First-principles data

DFT (r2SCAN) gives Zn4BeSi2O8(O2) (space group C2221) a calculated smallest valence-to-conduction band separation at the same k-point of 2.87 eV.

hybrid DFT (HSE06) gives pyrochlore Y2Hf2O7 (space group Fd-3m) a calculated smallest valence-to-conduction band separation at the same k-point of 4.80 eV and a calculated fundamental gap including spin–orbit effects of 4.72 eV.

hybrid DFT (HSE06) gives tetragonal tungsten trioxide (space group No. 129) a calculated smallest valence-to-conduction band separation at the same k-point of 1.74 eV. In the lab, WO3 (P21/c) shows a smallest direct gap of 3.5 eV (direct optical gap, photoelectrochemical).

hybrid DFT (HSE06) gives Ba2TiSnO6 (space group No. 225) a calculated smallest valence-to-conduction band separation at the same k-point of 4.54 eV and a calculated fundamental gap including spin–orbit effects of 4.48 eV.

DFT (r2SCAN) gives Zn2SiO5 (space group No. 44) a calculated smallest valence-to-conduction band separation at the same k-point of 2.98 eV.